DFT-PBEsol run on (101) surface of α-cristobalite SiO2 with 4.9 Q³ silanols/nm², band of the O-H stretch of weakly hydrogen-bonded OH bonded to Si (the lower in wavenumber of 2 such; one mode per cell) at the reacting site before the step O-SiMe3* + ZrCl4 → O-ZrCl3* + SiMe3Cl (earlier: SiMe3(NMe2) binds at O-H and loses NMe2 as HNMe2), 1.6 nm² cell (remark: not checked against measurements; rough, from few k-points) finished: integrated IR absorption intensity per cell, summed over both in-plane polarisations = 560 km/mol